Task: estimate the r2SCAN+rVV10 result for a Pca2_1 ZrO$_{2}$ (101) slab in vacuum (8 cation layers) (polar axis ∥ c, biaxial strain ε = -3%, 1 × (OH⁻ on the +P face, H⁺ on the −P face) added per 35 Å² surface cell) (remark: not checked against measurements; rough, as the bare film leaves this phase).
Answer: reaction energy ΔE per +/− charge pair deposited on the surfaces of the adsorbate-free slab, with H$_{2}$O as reactant (negative if downhill) -2.950 eV

Task: estimate the one-shot HSE06 on r2SCAN+rVV10 orbitals and geometries result for a Pca2_1 HfO$_{2}$ (001) slab in vacuum (6 cation layers) (polar c axis, 1×2 supercell, 1 F⁻ adsorbed on the positive surface and as many O replaced by F on the negative surface per 52 Å² cell) (remark: not checked against measurements; includes the effect of the field from its faces' net charge; rough, as the bare film leaves this phase).
Answer: reaction energy per pair of surface charges added to the bare film, consuming HF and releasing H$_{2}$O (negative = favorable) 0.341 eV

Task: estimate the one-shot HSE06 on r2SCAN+rVV10 orbitals and geometries result for a Pca2_1 Hf$_{0.5}$Zr$_{0.5}$O$_{2}$ (001) slab in vacuum (6 cation layers) (polar axis c, Hf and Zr in alternate planes, at +1.5% biaxial strain, with 1 × (OH⁻ added on the positive face and H⁺ added on the negative face) per 27 Å² cell) (remark: not checked against measurements; rough, as the bare film leaves this phase).
Answer: reaction energy ΔE per +/− charge pair deposited on the surfaces of the adsorbate-free slab, with H$_{2}$O as reactant (negative if downhill) -0.763 eV